{"formula": "SnHf2O", "sg": "Fdd2, no. 43", "xc": "vdW-DF2", "DOS near E_F (about ±0.2 eV) [states/eV per atom]": 0.292}
{"formula": "Ga4Pd2Sc", "sg": "R-3m, no. 166", "xc": "PBEsol", "DOS near E_F (about ±0.2 eV) [states/eV per atom]": 0.331}
{"formula": "Cu2CaBaAs2", "sg": "P-3m1, no. 164", "xc": "PBEsol", "DOS near E_F (about ±0.2 eV) [states/eV per atom]": 0.149}
{"formula": "NiMoV2", "sg": "P4/mmm, no. 123", "case": "under 1.5 GPa", "xc": "HSE12s", "DOS near E_F (about ±0.2 eV) [states/eV per atom]": 0.841}
{"formula": "Sn2Nb3", "sg": "P4/mbm, no. 127", "xc": "PBEsol", "DOS near E_F (about ±0.2 eV) [states/eV per atom]": 0.763}
{"formula": "ZnCdBi8", "sg": "P-1", "xc": "SCAN+rVV10", "remark": "doubtful", "DOS near E_F (about ±0.2 eV) [states/eV per atom]": 0.337}
{"formula": "Ti4HfN5", "sg": "Immm, no. 71", "case": "uniaxial strain ε = -0.5% along [010]", "xc": "LAK", "DOS near E_F (about ±0.2 eV) [states/eV per atom]": 0.398}
{"formula": "WB4", "sg": "Immm, no. 71", "case": "shear strain of +2.25% between the [100] and [010] directions", "xc": "TM", "DOS near E_F (about ±0.2 eV) [states/eV per atom]": 0.084, "E(ε) − E(0) [meV/atom]": 4.050, "shear stress τ [GPa]": 6.803}
{"formula": "MoCu2B4", "sg": "Immm", "xc": "rMS-RPBEl", "DOS near E_F (about ±0.2 eV) [states/eV per atom]": 0.554}
{"formula": "L12 AuNi3", "xc": "PBEsol", "DOS near E_F (about ±0.2 eV) [states/eV per atom]": 1.687, "⟨v_F⟩ [10⁵ m/s]": 2.186, "spin polarization ratio near the Fermi energy [%]": -77.19, "shear modulus (VRH average) [GPa]": 79.89, "E_Hill [GPa]": 212.6, "C11 [GPa]": 274.9}
{"formula": "BaSr2CdSb2O", "sg": "I4mm", "xc": "SCAN", "DOS near E_F (about ±0.2 eV) [states/eV per atom]": 0.166}
{"formula": "Fe3As", "sg": "Pm-3n", "xc": "r²SCAN+SOC", "DOS near E_F (about ±0.2 eV) [states/eV per atom]": 0.578, "largest atomic spin magnetic moment [μB]": 2.711, "magnitude of the largest atomic orbital magnetic moment [μB]": 0.053, "total-energy difference E − E_Pm-3m [meV/atom]": 27.98}
{"formula": "Au5PtMnFe", "sg": "Pmm2, no. 25", "xc": "PBEsol", "DOS near E_F (about ±0.2 eV) [states/eV per atom]": 0.661, "spin polarization ratio near the Fermi energy [%]": -54.07, "shear modulus (VRH average) [GPa]": 37.22, "E_Hill [GPa]": 104.1, "largest atomic spin magnetic moment [μB]": 3.841, "isotropic Poisson ratio (VRH)": 0.399}
{"formula": "CrRuFe2", "sg": "P4/mmm", "case": "+2.4% uniaxial strain along [110]", "xc": "PBEsol", "remark": "doubtful", "DOS near E_F (about ±0.2 eV) [states/eV per atom]": 1.162, "⟨v_F⟩ [10⁵ m/s]": 3.332, "spin polarization ratio near the Fermi energy [%]": -29.68, "largest atomic spin magnetic moment [μB]": 1.350, "E(ε) − E(0) [meV/atom]": 7.499, "uniaxial tensile stress (negative in compression) [GPa]": 8.659}
{"formula": "SnGaNb6", "sg": "Pm-3, no. 200", "case": "in the unit cell of Nb6GaGe", "xc": "N12", "DOS near E_F (about ±0.2 eV) [states/eV per atom]": 1.426}
{"formula": "AgCuNi8", "sg": "P4/m, no. 83", "case": "in the unit cell of Pt8CuAg", "xc": "r²SCAN", "DOS near E_F (about ±0.2 eV) [states/eV per atom]": 1.054, "spin polarization ratio near the Fermi energy [%]": -70.54, "largest atomic spin magnetic moment [μB]": 0.885}